First-principles data

Formula & System & Theory & Remark & Distance from the Al atom to its nearest neighbour, C (charge +3) [Å] & Distance from the Al atom to its nearest neighbour, C (charge +2) [Å] & Distance from the Al atom to its nearest neighbour, C (charge +1) [Å] \\
\hline
beta-silicon carbide & interstitial aluminum (Al_i) & DD-RSH-CAM & this charge state isn't settled & 1.89 & 1.89 & 1.89 \\